* CrMnRuSi (I-4m2): r2SCAN Si 3p electron count per atom (filled states) 3.1, occupied Si 3p band centre relative to E_F -4.13 eV
* Bi5Ge2O12 (C2/m): r2SCAN Ge 4p electron count per atom (filled states) 0.9, occupied Ge 4p band centre relative to the VBM -5.34 eV, O 2p electron count per atom (filled states) 5.0, occupied O 2p band centre relative to the VBM -3.29 eV
* tetragonal UFe5Si3 (P4/mmm, #123): r2SCAN U 6d electron count per atom (filled states) 3.1, occupied U 6d band centre relative to E_F -3.16 eV, U 5f electron count per atom (filled states) 2.9, occupied U 5f band centre relative to E_F -0.78 eV, Fe 3d electron count per atom (filled states) 6.8, occupied Fe 3d band centre relative to E_F -2.60 eV
* FePd2Se6 (C2/m): r2SCAN+rVV10 Fe 3d electron count per atom (filled states) 6.4, occupied Fe 3d band centre relative to E_F -3.28 eV, Pd 4d electron count per atom (filled states) 8.7, occupied Pd 4d band centre relative to E_F -4.21 eV, Se 4p electron count per atom (filled states) 4.3, occupied Se 4p band centre relative to E_F -3.35 eV
* tetragonal La5Ag2Sb (I4/mcm, #140): r2SCAN Sb 5s electron count per atom (filled states) 1.5, occupied Sb 5s band centre relative to E_F -9.44 eV, Sb 5p electron count per atom (filled states) 3.7, occupied Sb 5p band centre relative to E_F -2.75 eV
* triclinic Tl2MnSiS4 (P-1, #2): r2SCAN+rVV10 Tl 6s electron count per atom (filled states) 1.9, occupied Tl 6s band centre relative to the VBM -4.32 eV, Tl 6p electron count per atom (filled states) 0.9, Mn 3d electron count per atom (filled states) 5.3, occupied Mn 3d band centre relative to the VBM -2.49 eV, Si 3p electron count per atom (filled states) 2.2
* orthorhombic La2RuC (Immm, #71): r2SCAN+rVV10 La 5d electron count per atom (filled states) 2.0, occupied La 5d band centre relative to E_F -1.83 eV, La 4f electron count per atom (filled states) 0.2, occupied La 4f band centre relative to E_F -1.78 eV, Ru 4d electron count per atom (filled states) 7.1, occupied Ru 4d band centre relative to E_F -2.30 eV
* orthorhombic samarium nickelate (SmNiO3) (Pnma, #62): r2SCAN+U Sm 5d electron count per atom (filled states) 1.2, occupied Sm 5d band centre relative to the VBM -3.40 eV, Ni 3d electron count per atom (filled states) 8.1, occupied Ni 3d band centre relative to the VBM -3.76 eV, O 2p electron count per atom (filled states) 4.9, occupied O 2p band centre relative to the VBM -2.94 eV
* triclinic FeMo2O8(O2) (P-1, #2): r2SCAN+rVV10 Fe 3d electron count per atom (filled states) 5.7, occupied Fe 3d band centre relative to the VBM -3.88 eV, Mo 4d electron count per atom (filled states) 3.3, occupied Mo 4d band centre relative to the VBM -4.22 eV, O 2p electron count per atom (filled states) 4.5, occupied O 2p band centre relative to the VBM -2.95 eV
* AmVO4 (Fddd): r2SCAN Am 6d electron count per atom (filled states) 1.1, occupied Am 6d band centre relative to the VBM -4.63 eV, Am 5f electron count per atom (filled states) 6.1, occupied Am 5f band centre relative to the VBM -0.60 eV, V 3d electron count per atom (filled states) 2.9, occupied V 3d band centre relative to the VBM -4.97 eV
* K4Al3Si3O12 (P-43n): r2SCAN K 3p electron count per atom (filled states) 6.0, occupied K 3p band centre relative to the VBM -15.43 eV, Al 3p electron count per atom (filled states) 0.7, occupied Al 3p band centre relative to the VBM -7.59 eV, Si 3p electron count per atom (filled states) 0.9, occupied Si 3p band centre relative to the VBM -8.09 eV
* Rb5HfS4 (Pmmn): r2SCAN+rVV10 Rb 4p electron count per atom (filled states) 6.0, occupied Rb 4p band centre relative to the VBM -13.24 eV, Hf 5d electron count per atom (filled states) 2.7, S 3p electron count per atom (filled states) 5.1, occupied S 3p band centre relative to the VBM -3.88 eV
* CoFeCr4S8 (F-43m): r2SCAN Co 3d electron count per atom (filled states) 7.4, occupied Co 3d band centre relative to the VBM -3.05 eV, Fe 3d electron count per atom (filled states) 6.3, occupied Fe 3d band centre relative to the VBM -3.32 eV, Cr 3d electron count per atom (filled states) 4.7, occupied Cr 3d band centre relative to the VBM -2.77 eV
* rhombohedral Li3NpCl8 (R-3m, #166): r2SCAN+rVV10 Np 6d electron count per atom (filled states) 2.4, Np 5f electron count per atom (filled states) 3.8, occupied Np 5f band centre relative to the VBM -1.45 eV, Cl 3p electron count per atom (filled states) 5.4, occupied Cl 3p band centre relative to the VBM -1.95 eV
* MoS2Cl3 (P21/c): r2SCAN+U+rVV10 Mo 4d electron count per atom (filled states) 4.7, S 3p electron count per atom (filled states) 3.9, Cl 3p electron count per atom (filled states) 5.4, occupied Cl 3p band centre relative to the VBM -2.06 eV
* rhombohedral Ra2YbB6O12 (R-3, #148): r2SCAN Yb 4f electron count per atom (filled states) 13.9
* rhombohedral La2NiSi (R3m, #160): r2SCAN La 5d electron count per atom (filled states) 2.1, occupied La 5d band centre relative to E_F -1.76 eV, La 4f electron count per atom (filled states) 0.2, occupied La 4f band centre relative to E_F -1.43 eV, Ni 3d electron count per atom (filled states) 8.8, occupied Ni 3d band centre relative to E_F -2.12 eV
* Sr5Ge2Bi (I4/mcm): r2SCAN Bi 6p electron count per atom (filled states) 4.9, occupied Bi 6p band centre relative to the VBM -2.19 eV
* triclinic CuRuO(AsO4) (P-1, #2): r2SCAN Cu 3d electron count per atom (filled states) 9.4, occupied Cu 3d band centre relative to the VBM -2.13 eV, Ru 4d electron count per atom (filled states) 6.2, occupied Ru 4d band centre relative to the VBM -2.61 eV, As 4s electron count per atom (filled states) 0.6, occupied As 4s band centre relative to the VBM -11.06 eV
* Ca6PN2 (C2/m): r2SCAN P 3p electron count per atom (filled states) 4.9, occupied P 3p band centre relative to E_F -2.63 eV, N 2p electron count per atom (filled states) 4.9, occupied N 2p band centre relative to E_F -2.32 eV
* CaCoO(AsO4) (P212121): r2SCAN+U O 2p electron count per atom (filled states) 5.1, occupied O 2p band centre relative to the VBM -2.93 eV
* hexagonal Ba3Sr2Bi3 (P63/mcm, #193): r2SCAN+rVV10 Ba 5p electron count per atom (filled states) 6.0, occupied Ba 5p band centre relative to the VBM -14.20 eV, Bi 6s electron count per atom (filled states) 1.8, occupied Bi 6s band centre relative to the VBM -10.32 eV, Bi 6p electron count per atom (filled states) 4.9, occupied Bi 6p band centre relative to the VBM -1.84 eV
* trigonal cobalt trifluoride (CoF3) (P3121, #152): r2SCAN+U Co 3d electron count per atom (filled states) 6.6, occupied Co 3d band centre relative to the VBM -4.19 eV, F 2p electron count per atom (filled states) 5.7, occupied F 2p band centre relative to the VBM -2.09 eV